Relaxed structures from a DFT study of the reaction O-Si(OH)(OEt)2* + H2O → O-Si(OH)2(OEt)* + EtOH (co-reactant's ligand exchange; following O-H* + Si(OEt)4 → O-Si(OEt)3* + EtOH and then O-Si(OEt)3* + H2O → O-Si(OH)(OEt)2* + EtOH; the grafted Si is bonded to one O of the surface) on α-cristobalite SiO2(101) with 4.9 single silanols per nm²

They can include metastable forms, forms that only their symmetry keeps from distorting, and reference structures, such as a clean host or a free molecule. Many lattices were held, and may come from another functional. Learned potentials proposed many of the starting structures, and made any amorphous part.

A slab (4 C, 28 H, 68 O and 33 Si atoms), relaxed in r2SCAN+rVV10 with the first 40 atoms held:
133
Lattice="12.8567 0 0 -2.0524 12.6918 0 0 0 25" pbc="T T F"
H 7.08 2.814 6
H 3.353 5.987 6
H -0.375 9.16 6
H 8.755 12.333 6
H 1.73 0.184 6.474
H 10.859 3.357 6.474
H 7.132 6.53 6.474
H 3.405 9.703 6.474
O 5.86 1.102 7.332
O 2.133 4.275 7.332
O 11.262 7.448 7.332
O 7.535 10.621 7.332
Si 6.589 2.542 7.355
Si 2.862 5.715 7.355
Si -0.866 8.888 7.355
Si 8.264 12.061 7.355
Si 2.254 0.294 7.843
O 9.266 0.518 7.774
Si 11.383 3.467 7.843
O 5.539 3.691 7.774
Si 7.656 6.64 7.843
O 1.812 6.864 7.774
Si 3.929 9.813 7.843
O 10.942 10.037 7.774
O 0 2.816 7.898
O 9.129 5.989 7.898
O 5.402 9.162 7.898
O 1.675 12.335 7.898
Si 5.232 0.017 8.345
O 2.383 1.84 8.29
Si 1.505 3.19 8.345
O 11.512 5.013 8.29
Si 10.634 6.363 8.345
O 7.785 8.186 8.29
Si 6.907 9.536 8.345
O 4.058 11.358 8.29
O 7.806 2.577 8.414
O 4.078 5.75 8.414
O 0.351 8.923 8.414
O 9.48 12.096 8.414
Si 9.111 1.722 8.849
Si 1.643 8.064 8.846
Si 10.773 11.239 8.842
O 10.41 2.68 8.863
Si 5.377 4.894 8.865
O 6.682 5.848 8.865
O 2.955 9.011 8.872
O -0.77 12.182 8.869
O 1.559 3.846 9.813
O 10.685 7.017 9.817
O 5.285 0.611 9.853
O 6.929 10.115 9.853
O 1.366 7.479 10.324
O 10.485 10.665 10.321
O 8.967 1.153 10.352
O 5.197 4.361 10.385
O 0.237 2.054 11.184
O 9.251 5.302 11.179
Si 4.694 0.319 11.33
Si 0.944 3.51 11.259
Si 10.044 6.709 11.257
Si 6.351 9.879 11.339
O 1.895 11.571 11.283
O 5.551 8.473 11.404
O -0.143 4.643 11.637
O 9.016 7.889 11.646
O 3.652 1.494 11.705
O 5.37 11.106 11.697
Si 1.915 7.595 11.835
O -0.282 10.123 11.775
Si -1.743 10.803 11.799
Si 9.505 1.377 11.865
Si 5.687 4.511 11.929
O 3.399 6.975 11.893
O 10.978 0.757 12.09
O 7.183 3.927 12.107
Si 12.541 1.057 12.344
O 9.597 2.94 12.26
Si 8.729 4.297 12.346
O 2.045 9.137 12.32
Si 1.195 10.516 12.287
O -1.577 12.343 12.251
O 2.121 3.548 12.359
O 5.752 6.058 12.419
O 11.212 6.691 12.373
Si 4.864 7.407 12.416
O 7.56 9.907 12.417
O 5.857 0.324 12.462
O 8.471 0.611 12.829
Si 3.404 2.663 12.805
Si -0.356 5.793 12.756
O 0.939 6.763 12.82
Si 8.872 9.034 12.775
O 10.153 10.014 12.833
Si 5.191 12.258 12.824
O 4.693 3.644 12.864
O -0.072 1.758 13.795
O 8.935 5.03 13.791
O 1.088 11.171 13.752
O 4.794 8.027 13.924
H 0.846 1.748 14.117
O 2.974 2.041 14.234
H 9.834 4.994 14.151
O -0.724 5.107 14.186
H 4.004 8.523 14.203
H -0.394 4.212 14.335
H 8.599 7.405 14.286
O 8.695 8.366 14.252
O 5.086 11.63 14.311
H -0.083 8.615 14.494
H 3.474 1.3 14.647
H 5.808 11.038 14.685
H 3.879 10.684 14.886
H 5.942 9.037 15.063
O 3.106 10.153 15.204
Si 1.778 11.089 15.222
H 6.385 1.521 15.252
H 11.204 8.344 15.26
H 7.378 9.48 15.258
H -1.086 10.767 15.299
C -0.623 8.665 15.444
O 6.47 9.762 15.444
O 2.182 12.654 15.511
H 5.077 2.466 15.996
C -0.611 10.07 16.001
H -0.154 7.966 16.14
C 5.804 1.668 16.166
O 0.725 10.505 16.291
C 5.121 0.384 16.571
H 3.806 12.287 16.754
H -1.159 10.12 16.945
H 6.486 1.991 16.957
H 4.526 0.519 17.481

A slab (4 C, 28 H, 68 O and 33 Si atoms), relaxed in r2SCAN+rVV10 with the first 40 atoms held:
133
Lattice="12.8567 0 0 -2.0524 12.6918 0 0 0 25" pbc="T T F"
H 7.08 2.814 6
H 3.353 5.987 6
H -0.375 9.16 6
H 8.755 12.333 6
H 1.73 0.184 6.474
H 10.859 3.357 6.474
H 7.132 6.53 6.474
H 3.405 9.703 6.474
O 5.86 1.102 7.332
O 2.133 4.275 7.332
O 11.262 7.448 7.332
O 7.535 10.621 7.332
Si 6.589 2.542 7.355
Si 2.862 5.715 7.355
Si -0.866 8.888 7.355
Si 8.264 12.061 7.355
Si 2.254 0.294 7.843
O 9.266 0.518 7.774
Si 11.383 3.467 7.843
O 5.539 3.691 7.774
Si 7.656 6.64 7.843
O 1.812 6.864 7.774
Si 3.929 9.813 7.843
O 10.942 10.037 7.774
O 0 2.816 7.898
O 9.129 5.989 7.898
O 5.402 9.162 7.898
O 1.675 12.335 7.898
Si 5.232 0.017 8.345
O 2.383 1.84 8.29
Si 1.505 3.19 8.345
O 11.512 5.013 8.29
Si 10.634 6.363 8.345
O 7.785 8.186 8.29
Si 6.907 9.536 8.345
O 4.058 11.358 8.29
O 7.806 2.577 8.414
O 4.078 5.75 8.414
O 0.351 8.923 8.414
O 9.48 12.096 8.414
Si 1.642 8.062 8.845
Si 10.776 11.239 8.844
Si 9.11 1.722 8.851
O 10.41 2.678 8.864
Si 5.378 4.894 8.861
O 6.682 5.849 8.864
O 2.953 9.012 8.871
O -0.771 12.187 8.869
O 5.281 0.643 9.834
O 1.558 3.823 9.829
O 10.683 7.021 9.815
O 6.91 10.124 9.854
O 1.358 7.459 10.313
O 10.527 10.661 10.329
O 8.954 1.152 10.353
O 5.204 4.348 10.374
O 0.189 2.076 11.216
O 9.266 5.304 11.187
O 1.869 11.6 11.234
Si 4.66 0.35 11.293
Si 0.929 3.515 11.279
Si 10.044 6.72 11.257
Si 6.333 9.891 11.345
O 5.553 8.48 11.417
O -0.128 4.678 11.649
O 9.01 7.899 11.638
O 3.609 1.518 11.662
O 5.348 11.112 11.723
O 3.413 6.942 11.847
Si 1.942 7.589 11.812
Si -1.733 10.811 11.822
Si 9.479 1.367 11.872
Si 5.697 4.519 11.913
O -0.265 10.149 11.876
O 10.947 0.734 12.099
O 7.189 3.927 12.105
O 2.094 9.145 12.235
O 9.59 2.93 12.264
Si 8.735 4.297 12.348
Si 1.254 10.52 12.268
O -1.589 12.357 12.264
O 5.821 0.383 12.42
Si 12.503 1.057 12.36
O 2.089 3.527 12.407
O 5.766 6.061 12.392
O 11.215 6.723 12.37
Si 4.855 7.406 12.423
O 7.553 9.929 12.416
O 8.436 0.608 12.836
Si 3.411 2.672 12.786
O 4.693 3.651 12.84
Si -0.346 5.838 12.759
O 0.949 6.805 12.824
Si 8.858 9.044 12.767
O 10.145 10.017 12.835
Si 5.129 12.285 12.817
O 1.329 11.164 13.743
O -0.128 1.735 13.826
O 8.947 5.027 13.795
O 4.613 8.012 13.892
H 9.85 4.995 14.146
H 0.774 1.684 14.175
O 3.073 2.007 14.234
O -0.728 5.167 14.194
O 8.652 8.363 14.236
H 8.619 7.396 14.263
O 4.977 11.657 14.303
H -0.345 4.304 14.391
H 5.315 8.466 14.456
H 3.652 1.312 14.579
H -0.151 8.712 14.625
H 3.205 9.081 14.782
H 4.161 11.898 14.803
H 7.141 9.199 15.126
H 5.991 10.262 15.057
H -1.234 10.91 15.152
Si 1.776 10.84 15.27
H 11.128 8.478 15.382
O 6.219 9.37 15.377
O 2.588 9.462 15.43
C -0.716 8.853 15.553
O 2.7 12.163 15.644
C -0.78 10.31 15.952
H -0.239 8.254 16.332
O 0.509 10.865 16.266
H 6.709 1.108 16.4
H 5.144 1.871 16.753
H -1.387 10.44 16.851
C 3.112 12.424 17.01
C 5.836 1.082 17.058
H 3.794 11.626 17.325
H 2.224 12.393 17.648
H 6.17 1.296 18.076

A slab (4 C, 28 H, 68 O and 33 Si atoms), relaxed in r2SCAN+rVV10 with the first 40 atoms held:
133
Lattice="12.8567 0 0 -2.0524 12.6918 0 0 0 25" pbc="T T F"
H 7.08 2.814 6
H 3.353 5.987 6
H -0.375 9.16 6
H 8.755 12.333 6
H 1.73 0.184 6.474
H 10.859 3.357 6.474
H 7.132 6.53 6.474
H 3.405 9.703 6.474
O 5.86 1.102 7.332
O 2.133 4.275 7.332
O 11.262 7.448 7.332
O 7.535 10.621 7.332
Si 6.589 2.542 7.355
Si 2.862 5.715 7.355
Si -0.866 8.888 7.355
Si 8.264 12.061 7.355
Si 2.254 0.294 7.843
O 9.266 0.518 7.774
Si 11.383 3.467 7.843
O 5.539 3.691 7.774
Si 7.656 6.64 7.843
O 1.812 6.864 7.774
Si 3.929 9.813 7.843
O 10.942 10.037 7.774
O 0 2.816 7.898
O 9.129 5.989 7.898
O 5.402 9.162 7.898
O 1.675 12.335 7.898
Si 5.232 0.017 8.345
O 2.383 1.84 8.29
Si 1.505 3.19 8.345
O 11.512 5.013 8.29
Si 10.634 6.363 8.345
O 7.785 8.186 8.29
Si 6.907 9.536 8.345
O 4.058 11.358 8.29
O 7.806 2.577 8.414
O 4.078 5.75 8.414
O 0.351 8.923 8.414
O 9.48 12.096 8.414
Si 9.112 1.723 8.85
Si 1.643 8.064 8.847
Si 10.772 11.239 8.841
O 10.411 2.68 8.864
Si 5.378 4.893 8.864
O 6.682 5.848 8.865
O 2.954 9.013 8.872
O -0.771 12.182 8.871
O 5.282 0.619 9.849
O 1.554 3.84 9.818
O 10.702 7.02 9.812
O 6.916 10.112 9.857
O 1.367 7.481 10.327
O 10.477 10.663 10.319
O 8.97 1.158 10.355
O 5.199 4.35 10.379
O 0.229 2.057 11.202
O 9.254 5.307 11.164
Si 10.046 6.714 11.243
Si 4.684 0.325 11.32
Si 0.94 3.511 11.268
O 1.885 11.576 11.269
O 5.556 8.48 11.441
Si 6.343 9.888 11.351
O -0.14 4.651 11.649
O 9.015 7.9 11.605
O 3.634 1.493 11.696
O 5.367 11.118 11.716
Si 1.93 7.593 11.836
O -0.288 10.12 11.768
Si 11.105 10.796 11.797
Si 9.501 1.385 11.87
Si 5.69 4.512 11.922
O 3.407 6.965 11.882
O 10.969 0.757 12.105
O 7.188 3.929 12.103
O 9.604 2.95 12.258
Si 8.732 4.306 12.335
O 2.046 9.139 12.317
Si 1.193 10.51 12.263
O -1.587 12.334 12.254
Si 12.533 1.052 12.355
O 2.117 3.547 12.371
O 5.753 6.054 12.407
O 11.206 6.702 12.37
Si 4.858 7.408 12.448
O 7.565 9.918 12.423
O 5.842 0.333 12.452
O 8.456 0.638 12.834
Si 3.407 2.664 12.799
Si -0.358 5.811 12.757
O 0.938 6.778 12.825
Si 8.868 9.024 12.754
O 10.156 9.995 12.834
Si 5.182 12.28 12.835
O 4.7 3.636 12.856
O 1.094 11.154 13.74
O -0.071 1.734 13.813
O 8.947 5.054 13.775
O 4.636 8.012 13.925
H 0.852 1.735 14.12
H 9.847 5.003 14.134
O 2.993 2.035 14.234
O -0.739 5.141 14.193
H 8.662 7.324 14.193
O 8.674 8.293 14.203
O 5.173 11.691 14.339
H -0.366 4.272 14.383
H 5.356 8.46 14.466
H -0.341 8.612 14.499
H 3.501 1.3 14.637
H 4.402 11.148 14.632
H 3.27 9.32 14.83
H 7.239 9.039 15.128
H 6.248 10.237 15.059
O 3.168 10.218 15.186
Si 1.762 11.05 15.207
H -1.074 10.85 15.332
H 10.975 8.483 15.352
O 6.342 9.322 15.376
H 6.373 1.495 15.502
C -0.821 8.711 15.478
O 2.181 12.59 15.553
C -0.652 10.109 16.022
H 4.994 2.38 16.194
H -0.378 7.977 16.155
O 0.738 10.397 16.261
C 5.728 1.592 16.379
C 5.051 0.279 16.684
H 3.74 12.186 16.868
H -1.156 10.221 16.986
H 6.346 1.894 17.229
H 4.402 0.355 17.562

A slab (4 C, 26 H, 67 O and 33 Si atoms), relaxed in r2SCAN+rVV10 with the first 40 atoms held:
130
Lattice="12.8567 0 0 -2.0524 12.6918 0 0 0 25" pbc="T T F"
H 7.08 2.814 6
H 3.353 5.987 6
H -0.375 9.16 6
H 8.755 12.333 6
H 1.73 0.184 6.474
H 10.859 3.357 6.474
H 7.132 6.53 6.474
H 3.405 9.703 6.474
O 5.86 1.102 7.332
O 2.133 4.275 7.332
O 11.262 7.448 7.332
O 7.535 10.621 7.332
Si 6.589 2.542 7.355
Si 2.862 5.715 7.355
Si -0.866 8.888 7.355
Si 8.264 12.061 7.355
Si 2.254 0.294 7.843
O 9.266 0.518 7.774
Si 11.383 3.467 7.843
O 5.539 3.691 7.774
Si 7.656 6.64 7.843
O 1.812 6.864 7.774
Si 3.929 9.813 7.843
O 10.942 10.037 7.774
O 0 2.816 7.898
O 9.129 5.989 7.898
O 5.402 9.162 7.898
O 1.675 12.335 7.898
Si 5.232 0.017 8.345
O 2.383 1.84 8.29
Si 1.505 3.19 8.345
O 11.512 5.013 8.29
Si 10.634 6.363 8.345
O 7.785 8.186 8.29
Si 6.907 9.536 8.345
O 4.058 11.358 8.29
O 7.806 2.577 8.414
O 4.078 5.75 8.414
O 0.351 8.923 8.414
O 9.48 12.096 8.414
Si 9.1 1.72 8.845
Si 1.651 8.067 8.847
Si 10.776 11.24 8.85
O 10.41 2.668 8.868
Si 5.379 4.893 8.851
O 6.682 5.848 8.866
O 2.954 9.021 8.869
O -0.771 12.189 8.868
O 5.265 0.643 9.833
O 1.565 3.795 9.843
O 10.67 6.974 9.844
O 6.952 10.172 9.825
O 8.845 1.144 10.328
O 5.184 4.32 10.345
O 1.449 7.487 10.342
O 10.551 10.676 10.345
Si 4.668 0.381 11.306
O 0.172 2.102 11.285
Si 0.952 3.519 11.307
O 9.303 5.262 11.289
Si 10.054 6.694 11.309
O 5.558 8.473 11.256
Si 6.344 9.89 11.288
O 1.854 11.642 11.296
O 3.64 1.563 11.685
O -0.077 4.718 11.65
O 9.035 7.882 11.693
O 5.315 11.073 11.664
Si 9.441 1.286 11.822
Si 2.01 7.651 11.849
O 10.911 0.624 11.86
Si 5.734 4.488 11.86
O -0.265 10.177 11.932
Si -1.744 10.822 11.854
O 7.196 3.818 12.005
O 3.482 7.017 11.994
Si 12.404 1.029 12.33
O 9.598 2.835 12.272
O 5.869 6.045 12.28
O 2.121 9.205 12.287
Si 1.247 10.562 12.331
O -1.623 12.369 12.321
O 5.857 0.402 12.401
O 2.105 3.541 12.442
Si 8.721 4.198 12.369
O 11.231 6.676 12.428
Si 5.012 7.409 12.353
O 7.527 9.894 12.386
O 8.457 0.505 12.836
Si 3.445 2.708 12.821
O 4.709 3.719 12.837
Si -0.276 5.865 12.774
O 0.998 6.858 12.835
Si 8.838 9.045 12.812
O 10.135 10.011 12.847
Si 5.116 12.22 12.788
O 12.427 1.63 13.842
O 1.295 11.192 13.812
O 8.761 4.803 13.872
O 5.211 8.002 13.854
H 11.933 2.444 13.986
H 4.899 8.894 14.059
O -0.528 5.185 14.236
H 9.564 5.228 14.191
O 4.889 11.491 14.217
O 3.225 2.075 14.29
O 8.66 8.435 14.299
H 7.794 8.061 14.499
H 3.826 1.368 14.584
H 0.25 4.851 14.693
H 4.187 11.881 14.766
H -1.498 11.528 15.136
H 1.468 0.354 15.184
Si 1.599 11.293 15.389
O 2.59 12.611 15.486
C -0.908 12.188 15.781
H 5.668 2.343 15.854
O 2.475 10.057 15.972
H 6.952 1.136 16.071
O 0.246 11.445 16.248
H 2.01 9.273 16.27
C 6.053 1.566 16.52
H 12.317 0.497 16.628
C 5.009 0.503 16.764
C -1.714 12.637 16.972
H 4.106 0.923 17.218
H 3.336 12.4 17.416
H 6.337 2.037 17.464
H 0.931 0.601 17.616
H 10.81 11.78 17.561

A slab (2 C, 22 H, 67 O and 33 Si atoms), relaxed in r2SCAN+rVV10 with the first 40 atoms held:
124
Lattice="12.8567 0 0 -2.0524 12.6918 0 0 0 25" pbc="T T F"
H 7.08 2.814 6
H 3.353 5.987 6
H -0.375 9.16 6
H 8.755 12.333 6
H 1.73 0.184 6.474
H 10.859 3.357 6.474
H 7.132 6.53 6.474
H 3.405 9.703 6.474
O 5.86 1.102 7.332
O 2.133 4.275 7.332
O 11.262 7.448 7.332
O 7.535 10.621 7.332
Si 6.589 2.542 7.355
Si 2.862 5.715 7.355
Si -0.866 8.888 7.355
Si 8.264 12.061 7.355
Si 2.254 0.294 7.843
O 9.266 0.518 7.774
Si 11.383 3.467 7.843
O 5.539 3.691 7.774
Si 7.656 6.64 7.843
O 1.812 6.864 7.774
Si 3.929 9.813 7.843
O 10.942 10.037 7.774
O 0 2.816 7.898
O 9.129 5.989 7.898
O 5.402 9.162 7.898
O 1.675 12.335 7.898
Si 5.232 0.017 8.345
O 2.383 1.84 8.29
Si 1.505 3.19 8.345
O 11.512 5.013 8.29
Si 10.634 6.363 8.345
O 7.785 8.186 8.29
Si 6.907 9.536 8.345
O 4.058 11.358 8.29
O 7.806 2.577 8.414
O 4.078 5.75 8.414
O 0.351 8.923 8.414
O 9.48 12.096 8.414
Si 9.111 1.722 8.849
Si 1.647 8.065 8.848
Si 10.773 11.237 8.846
O 10.41 2.679 8.863
Si 5.379 4.892 8.857
O 6.68 5.849 8.865
O 2.955 9.015 8.871
O -0.772 12.183 8.87
O 5.27 0.635 9.839
O 1.549 3.828 9.825
O 10.693 7.018 9.814
O 6.905 10.148 9.845
O 8.961 1.148 10.349
O 1.41 7.483 10.337
O 10.493 10.657 10.325
O 5.198 4.323 10.36
O 0.206 2.064 11.223
O 9.255 5.303 11.172
Si 10.034 6.719 11.248
O 1.85 11.595 11.237
Si 4.655 0.342 11.302
Si 0.93 3.512 11.277
O 5.543 8.472 11.34
Si 6.323 9.894 11.33
O -0.133 4.672 11.649
O 9 7.899 11.61
O 3.612 1.513 11.687
O 5.318 11.086 11.746
O -0.301 10.124 11.835
Si 11.083 10.787 11.822
Si 9.485 1.368 11.867
Si 5.706 4.487 11.892
Si 1.935 7.62 11.858
O 3.414 7 11.989
O 10.95 0.734 12.101
O 7.196 3.898 12.083
O 9.608 2.933 12.25
Si 8.738 4.289 12.332
O 5.792 6.043 12.33
O 2.053 9.17 12.32
Si 1.192 10.541 12.272
O -1.608 12.33 12.27
O 5.818 0.352 12.424
Si 12.509 1.046 12.366
O 2.103 3.549 12.388
O 11.198 6.711 12.372
Si 4.923 7.402 12.389
O 7.525 9.904 12.412
O 8.427 0.625 12.821
Si 3.405 2.677 12.803
O 4.699 3.65 12.84
Si -0.361 5.828 12.758
O 0.927 6.808 12.831
Si 8.822 9.011 12.775
O 10.115 9.986 12.84
Si 5.142 12.28 12.834
O 1.17 11.213 13.734
O -0.112 1.728 13.827
O 8.939 5.022 13.778
O 4.883 8.039 13.889
H 0.798 1.704 14.163
O 3.03 2.058 14.249
H 9.831 4.957 14.153
O -0.733 5.158 14.195
H 8.698 7.326 14.229
O 8.555 8.281 14.201
H 5.723 8.215 14.328
H -0.349 4.296 14.394
O 5.055 11.775 14.364
H 4.491 11.015 14.614
H 3.612 1.412 14.696
H -0.094 8.795 14.678
H 3.07 9.292 14.885
H -1.075 11.045 15.182
Si 1.831 11.209 15.214
H 5.473 0.055 15.315
O 3.107 10.177 15.266
H 11.179 8.633 15.439
O 2.474 12.68 15.516
C -0.65 8.97 15.605
C -0.645 10.434 15.984
O 0.679 10.904 16.288
H -0.206 8.363 16.397
H -1.235 10.603 16.888

A slab (2 C, 22 H, 67 O and 33 Si atoms), relaxed in r2SCAN+rVV10 with the first 40 atoms held:
124
Lattice="12.8567 0 0 -2.0524 12.6918 0 0 0 25" pbc="T T F"
H 7.08 2.814 6
H 3.353 5.987 6
H -0.375 9.16 6
H 8.755 12.333 6
H 1.73 0.184 6.474
H 10.859 3.357 6.474
H 7.132 6.53 6.474
H 3.405 9.703 6.474
O 5.86 1.102 7.332
O 2.133 4.275 7.332
O 11.262 7.448 7.332
O 7.535 10.621 7.332
Si 6.589 2.542 7.355
Si 2.862 5.715 7.355
Si -0.866 8.888 7.355
Si 8.264 12.061 7.355
Si 2.254 0.294 7.843
O 9.266 0.518 7.774
Si 11.383 3.467 7.843
O 5.539 3.691 7.774
Si 7.656 6.64 7.843
O 1.812 6.864 7.774
Si 3.929 9.813 7.843
O 10.942 10.037 7.774
O 0 2.816 7.898
O 9.129 5.989 7.898
O 5.402 9.162 7.898
O 1.675 12.335 7.898
Si 5.232 0.017 8.345
O 2.383 1.84 8.29
Si 1.505 3.19 8.345
O 11.512 5.013 8.29
Si 10.634 6.363 8.345
O 7.785 8.186 8.29
Si 6.907 9.536 8.345
O 4.058 11.358 8.29
O 7.806 2.577 8.414
O 4.078 5.75 8.414
O 0.351 8.923 8.414
O 9.48 12.096 8.414
Si 9.111 1.722 8.848
Si 1.646 8.065 8.848
Si 10.773 11.238 8.846
O 10.41 2.68 8.863
Si 5.378 4.892 8.857
O 6.68 5.849 8.865
O 2.955 9.016 8.871
O -0.771 12.183 8.87
O 5.262 0.623 9.845
O 1.556 3.832 9.822
O 10.692 7.018 9.815
O 6.902 10.151 9.844
O 8.962 1.148 10.347
O 1.409 7.481 10.337
O 10.497 10.658 10.326
O 5.198 4.323 10.36
O 0.215 2.064 11.212
O 9.246 5.309 11.17
Si 10.031 6.721 11.249
Si 4.657 0.347 11.315
Si 0.933 3.515 11.271
O 5.53 8.481 11.335
Si 6.317 9.899 11.328
O 1.847 11.602 11.29
O -0.137 4.67 11.634
O 9.002 7.904 11.613
O 3.619 1.526 11.689
O 5.317 11.096 11.747
O -0.302 10.122 11.845
Si 11.084 10.789 11.824
Si 9.492 1.374 11.863
Si 5.706 4.493 11.892
Si 1.932 7.613 11.858
O 3.412 6.992 11.987
O 10.957 0.742 12.094
O 7.194 3.898 12.086
O 9.612 2.94 12.241
Si 8.736 4.291 12.33
O 5.798 6.052 12.322
O 2.055 9.162 12.323
Si 1.187 10.529 12.303
O -1.603 12.335 12.265
O 5.83 0.371 12.428
Si 12.516 1.051 12.358
O 2.1 3.556 12.386
O 11.195 6.704 12.373
Si 4.919 7.405 12.383
O 7.518 9.906 12.41
O 8.439 0.632 12.82
Si 3.405 2.689 12.804
O 4.696 3.666 12.844
Si -0.364 5.818 12.753
O 0.922 6.802 12.829
Si 8.816 9.017 12.776
O 10.108 9.994 12.838
Si 5.151 12.292 12.834
O -0.106 1.741 13.816
O 8.94 5.019 13.779
O 1.147 11.152 13.786
O 4.877 8.043 13.884
H 0.802 1.714 14.158
O 3.027 2.065 14.249
H 9.831 4.951 14.152
O -0.729 5.132 14.183
H 8.715 7.346 14.249
O 8.54 8.295 14.203
H 5.718 8.211 14.326
H -0.369 4.253 14.353
O 5.069 11.792 14.366
H 4.513 11.028 14.622
H 3.614 1.423 14.693
H 3.127 9.312 14.824
H -1.397 11.774 14.976
Si 1.87 11.21 15.238
H 5.508 0.061 15.268
O 3.146 10.175 15.256
H -0.368 9.521 15.354
O 2.511 12.69 15.484
H 10.324 10.674 15.766
C -1.592 11.214 15.894
C -0.469 10.244 16.175
O 0.77 10.947 16.375
H -1.701 11.923 16.719
H -0.652 9.68 17.093

A slab (2 C, 22 H, 67 O and 33 Si atoms), relaxed in r2SCAN+rVV10 with the first 40 atoms held:
124
Lattice="12.8567 0 0 -2.0524 12.6918 0 0 0 25" pbc="T T F"
H 7.08 2.814 6
H 3.353 5.987 6
H -0.375 9.16 6
H 8.755 12.333 6
H 1.73 0.184 6.474
H 10.859 3.357 6.474
H 7.132 6.53 6.474
H 3.405 9.703 6.474
O 5.86 1.102 7.332
O 2.133 4.275 7.332
O 11.262 7.448 7.332
O 7.535 10.621 7.332
Si 6.589 2.542 7.355
Si 2.862 5.715 7.355
Si -0.866 8.888 7.355
Si 8.264 12.061 7.355
Si 2.254 0.294 7.843
O 9.266 0.518 7.774
Si 11.383 3.467 7.843
O 5.539 3.691 7.774
Si 7.656 6.64 7.843
O 1.812 6.864 7.774
Si 3.929 9.813 7.843
O 10.942 10.037 7.774
O 0 2.816 7.898
O 9.129 5.989 7.898
O 5.402 9.162 7.898
O 1.675 12.335 7.898
Si 5.232 0.017 8.345
O 2.383 1.84 8.29
Si 1.505 3.19 8.345
O 11.512 5.013 8.29
Si 10.634 6.363 8.345
O 7.785 8.186 8.29
Si 6.907 9.536 8.345
O 4.058 11.358 8.29
O 7.806 2.577 8.414
O 4.078 5.75 8.414
O 0.351 8.923 8.414
O 9.48 12.096 8.414
Si 9.111 1.722 8.848
Si 1.647 8.065 8.85
Si 10.773 11.237 8.846
O 10.41 2.68 8.863
Si 5.379 4.892 8.856
O 6.68 5.85 8.865
O 2.955 9.017 8.87
O -0.772 12.183 8.87
O 5.265 0.631 9.841
O 1.55 3.827 9.826
O 10.688 7.019 9.814
O 6.903 10.156 9.841
O 8.961 1.145 10.347
O 1.421 7.483 10.341
O 10.495 10.656 10.326
O 5.2 4.32 10.358
O 0.196 2.075 11.229
O 9.243 5.315 11.176
Si 10.027 6.729 11.249
Si 4.647 0.352 11.305
Si 0.925 3.521 11.277
O 5.533 8.486 11.332
Si 6.313 9.907 11.323
O 1.833 11.61 11.261
O -0.135 4.686 11.639
O 8.999 7.914 11.611
O 3.612 1.534 11.679
O 5.308 11.101 11.735
Si 11.078 10.792 11.825
Si 9.482 1.372 11.864
Si 5.707 4.495 11.889
Si 1.936 7.629 11.865
O -0.307 10.129 11.853
O 3.416 7.012 12.015
O 10.945 0.736 12.107
O 7.193 3.899 12.09
O 9.608 2.939 12.236
Si 8.736 4.292 12.333
O 5.8 6.054 12.311
O 2.053 9.18 12.319
Si 1.184 10.546 12.292
O -1.61 12.338 12.263
O 5.812 0.368 12.426
Si 12.503 1.05 12.368
O 2.093 3.559 12.393
O 11.191 6.718 12.373
Si 4.931 7.413 12.39
O 7.515 9.924 12.404
O 8.42 0.636 12.82
Si 3.403 2.694 12.798
O 4.693 3.671 12.841
Si -0.365 5.837 12.754
O 0.922 6.818 12.832
Si 8.807 9.027 12.773
O 10.103 9.999 12.843
Si 5.136 12.291 12.826
O -0.116 1.722 13.834
O 8.945 5.01 13.785
O 1.165 11.202 13.761
O 4.932 8.046 13.892
H 9.841 4.949 14.15
H 0.797 1.705 14.16
O 3.037 2.062 14.244
O -0.737 5.156 14.186
O 8.501 8.305 14.194
H 8.725 7.369 14.265
H 5.789 8.207 14.305
H -0.342 4.3 14.385
O 5.048 11.782 14.356
H 4.505 11.01 14.609
H 3.632 1.415 14.675
H 3.048 9.281 14.991
H -1.007 11.157 15.206
Si 1.843 11.221 15.234
H 5.482 0.078 15.255
O 3.107 10.186 15.317
O 4.539 0.015 15.479
H 1.708 0.677 16.234
C -0.668 11.231 16.247
O 0.721 10.874 16.327
H 0.085 0.178 16.734
H -1.208 10.479 16.826
C -0.906 12.618 16.798
H -0.594 12.677 17.842
